gas-phase reaction GeH3(iPr) → GeH3 + iPr | PBE0-D3(BJ) | bond dissociation enthalpy at 298 K 285.0 kJ/mol | reaction entropy at 298 K and 1 bar 177 J/(mol K)
gas-phase dissociation Ru(allyl)I(CO)3⁻ (rearranged) → RuI(CO)3 + allyl⁻ | ωB97M-V//ωB97X-D3(BJ) (remark: not checked against measurements) | dissociation energy at 0 K 3.19 eV
SiO(ads) → O(ads) + Si(ads) on CoSi(100) (Co/Si termination) | RPBE//rev-vdW-DF2 (remark: the top lies below the separated reactants or products) | activation barrier from the adsorbed reactant 0.49 eV | energy of the transition state relative to the gas-phase reactant -1.47 eV
amorphous indium gallium zinc oxide with an atomic ratio of In:Ga:Zn = 2:1:2, O atom (of a hydroxyl; neighbours Zn at 2.11 Å (which has 4 O), In at 2.28 Å (5 O), In at 2.48 Å (5 O); H at 0.982 Å; 0.98 Å from the defect) at interstitial H (charge +1; as a hydroxyl; nearest metals In at 2.5 Å, Zn at 2.7 Å, In at 2.8 Å, Ga at 2.9 Å and In at 3.1 Å), broadening width 1 eV, energies corrected to reproduce the experimental peak in ZnO | LAK with a full core hole on r2SCAN geometries (remark: not checked against measurements; a learned potential made the glass) | peak cross-section of the O K-edge absorption (1st of 5 peaks) 0.81 Mb | peak cross-section of the O K-edge absorption (2nd of 5 peaks) 1.05 Mb | peak cross-section of the O K-edge absorption (3rd of 5 peaks) 1.02 Mb | peak cross-section of the O K-edge absorption (4th of 5 peaks) 0.43 Mb | peak cross-section of the O K-edge absorption (5th of 5 peaks) 0.40 Mb
W at the Σ11 (113)[1-10] STGB in fcc Rh, taking the place of rhodium atoms, 2.78 solute atoms per square nanometre | LAK + Landauer transport (remark: the same calculation in r2SCAN missed its lab check on pure metals' clean boundaries; the solute hardly binds there; the solute's site lies off the boundary plane; may not be converged) | specific resistance added to the clean boundary's 0.121 fΩ m² | specific resistance 0.307 fΩ m² | mean electron reflection probability 42.3 % | Landauer conductance per area 1.376 ×10¹⁵ S/m²
polar orthorhombic (Pca21) Hf0.5Zr0.5O2 with Si on 6.25% of the cation sites, (001) film at -2% biaxial strain, one quasi-random Hf15Zr15Si2O64 cell, uniform polarization reversal through the tetragonal structure | r²SCAN (remark: not checked against measurements) | switching barrier 38.9 meV per formula unit | energy of the reversed state relative to the start, with the dopants left in place 7.1 meV per formula unit | spontaneous polarization (half the charge switched along c) 48.1 μC/cm²
Ru(0001)-p(2×2)-O (θ = 1/4, hcp sites), intact adsorbed WF6, 0.99 nm⁻² coverage | r2SCAN on r2SCAN+rVV10 geometries (remark: partly dissociated, with a bond stretched by over 18%; a bond of the surface opens) | work function with the adsorbate 6.76 eV
reaction Ti(CH3CH(CH3)O)3(CH3C(CH3)O)* → Ti(CH3CH(CH3)O)3* + CH3C(CH3)O* on N/Ti-terminated TiN(100) | optB88-vdW//rev-vdW-DF2 (remark: the same calculation in rev-vdW-DF2 missed its lab check) | activation barrier from the adsorbed reactant 1.63 eV
polar o-ZrO2 co-doped with cation-site La (12.5%) and anion-site F (6.25%), stress-free, Zr28La4O60F4 SQS supercell, one configuration | LDA | mean static permittivity (at fixed strain) 25.1 | static permittivity along the long axis a (at fixed strain) 21.7 | static permittivity along b (at fixed strain) 26.1 | static permittivity along the polar axis c (at fixed strain) 27.6
bare Ir(111) surface, N atom (in C2H6N; bonded to 2 C, and to Ir of the surface) of reacted Sn(NMe2)4 (split into C6H18N3Sn (on Ir) and C2H6N (on Ir)), 0.98 nm⁻² coverage | r2SCAN ΔSCF on r2SCAN+rVV10 geometries (remark: its lab check passed, but had no case like this; other products may be lower) | core-level N 1s binding energy (from the Fermi level, calibrated to one measured line) 397.43 eV
tetragonal dititanium nitride [No. 136], Pt atom occupying a N lattice site | r²SCAN | magnetic moment of Pt 0.0 μB | relaxation volume 17.0 Å³ | shortest Pt-Ti distance 2.20 Å
splitting of surface-bound SiI3N(C(CH3)(NCH(CH3)2))(CH(CH3)2) into surface-bound SiI3 and N,N'-diisopropylacetamidinate fragments on the Si-terminated (111) face of CoSi2, iPr-amd: N,N'-diisopropylacetamidinate | RPBE//rev-vdW-DF2 | energy of the transition state relative to the gas-phase reactant 3.06 eV